Compound  Case  Theory  Remark  Work function [eV]
SiP (silicon monophosphide)  neutral phosphorus vacancy (site 1 of 3) in a sheet, 36-atom supercell  optB88-vdW  doubtful: the k-mesh, or the interpolation on it, may be too coarse  5.19